Crystal	Space group	Theory	Bulk modulus [GPa]
Y2Rh6BC	Fm-3m	GGA-PBEsol	211
Ga2AsBi	I-42d	PET-OMat-S (machine-learned potential)	44
Ti2Ta3	C2/m	HSE	167
ZrNiSi2	P4mm	GGA-PBEsol	124
TaNiCo4	F-43m	EAM (force field)	178
Sc2CdSi2	P4/mbm	GGA-PBEsol	99
YPtAl	P-62m	PET-OMAD-S (machine-learned potential)	111
GaAlBAs3	P3m1	WC	83
Cu2PSe4	I-42m	GGA-PBEsol	39
Hf2TiTe6	P-3m1	rVV10	31
In2PSb	C2/m	r²SCAN	66
CsHSe3	P21	HSE	6
Ta2W2Mo	I4mm	SevenNet-l3i5 (machine-learned potential)	259
CdSnBiSb	I212121	GGA-PBEsol	39
NaYRuH6	F-43m	MACE-MPA-0 (machine-learned potential)	81
YRuZnSi2	I-4m2	GGA-PBEsol	139
TaMoIr2	I-4m2	MACE-MPA-0 (machine-learned potential)	279
Hg2GeTe4	I-42m	GGA-PBEsol	25
ordered InPSTe0.5Se2.5	P1	GGA-PBEsol	20
Ti2PtAgAl2	P-6m2	PET-OMAD-S (machine-learned potential)	139
Mg3AuN	Pm-3m	optB88-vdW	90
ordered Zr0.75Ti0.25S2	R-3m	r²SCAN	47
Ca6HfSe7S	I4mm	GGA-PBEsol	47
Ga2AlNP2	Imm2	PET-OMAD-S+D3(BJ) (machine-learned potential)	112
SrAg2SiS3Se	P1	PET-OMAD-S (machine-learned potential)	48
AgSr2LaSe4	P2/m	HSE	48
Pb4S6SeTe	R3m	PET-OMat-S (machine-learned potential)	13
In2SnS	R-3m	GGA-PBEsol	51
ordered BSi1.5Ge0.5P	C2	GGA-PBEsol	119
MgZn2SeTeS	Cm	r²SCAN	56
ordered Mg0.5Cd0.25Hg0.25Te	I-4	HISS+SOC	41
In5As4Sb	I-4	PET-OMat-S (machine-learned potential)	46